formula  space group  functional  result
MgMnO4  C2221  r2SCAN+U  nearest-neighbour Mn–O distance 1.61 Å; nearest-neighbour Mg–O distance 2.07 Å
tetragonal spinel Mn$_{3}$O$_{4}$  -  r2SCAN+U  nearest-neighbour Mn–O distance 1.94 Å
InAlTe$_{3}$  Cc, #9  r2SCAN+rVV10  nearest-neighbour Al–Te distance 2.55 Å; nearest-neighbour In–Te distance 2.74 Å
AgSeF$_{6}$  Fm$\bar{3}$m, #225  r2SCAN  nearest-neighbour Se–F distance 1.86 Å; nearest-neighbour Ag–F distance 2.28 Å
SrGaTaO5  C2/c  r2SCAN  nearest-neighbour Ga–O distance 1.84 Å; nearest-neighbour Ta–O distance 1.96 Å; nearest-neighbour Sr–O distance 2.48 Å
InAlN$_{2}$  I$\bar{4}$2d, #122  r2SCAN  nearest-neighbour Al–N distance 1.90 Å; nearest-neighbour In–N distance 2.16 Å
SrHfN$_{2}$  P4/nmm, #129  r2SCAN  nearest-neighbour Hf–N distance 1.99 Å; nearest-neighbour Sr–N distance 2.53 Å
Ti$_{6}$CO$_{2}$  P$\bar{3}$1m, #162  r2SCAN  nearest-neighbour Ti–C distance 2.09 Å; nearest-neighbour Ti–O distance 2.11 Å
SrNiC2  Amm2  r2SCAN  closest C–C contact distance 1.33 Å; nearest-neighbour Ni–C distance 1.99 Å; nearest-neighbour Sr–C distance 2.82 Å
ZnMnSi$_{2}$O$_{6}$  C2/c, #15  r2SCAN+U  nearest-neighbour Si–O distance 1.61 Å; nearest-neighbour Zn–O distance 1.91 Å; nearest-neighbour Mn–O distance 2.12 Å
CoNi$_{3}$Si$_{4}$  P2$_{1}$/m, #11  r2SCAN  nearest-neighbour Co–Si distance 2.23 Å; nearest-neighbour Ni–Si distance 2.26 Å
Cu₃DyO₈Pb₂Sr₂  P4/mmm  r2SCAN  nearest-neighbour Cu–O distance 1.84 Å; nearest-neighbour Pb–O distance 2.15 Å; nearest-neighbour Dy–O distance 2.39 Å; nearest-neighbour Sr–O distance 2.57 Å